DFT results

Q: What does B3LYP-D4/C-PCM with no outer waters give for the [NbO(H2PO4)2(OH)(H2O)2] species in an aqueous medium (distorted octahedral, singlet, ligand bound by 2 phosphoryl O, protonated at phosphoryl O ×4; ligand, in any protonation state: phosphate)?
A: The shortest bond length from Nb to the ligand's phosphoryl O is 2.002 Å, the longest bond length from Nb to the ligand's phosphoryl O is 2.054 Å, the bond length from Nb to oxo is 1.723 Å, the bond length from Nb to hydroxide is 1.922 Å, the shortest bond length from Nb to water is 2.204 Å and the longest bond length from Nb to water is 2.442 Å.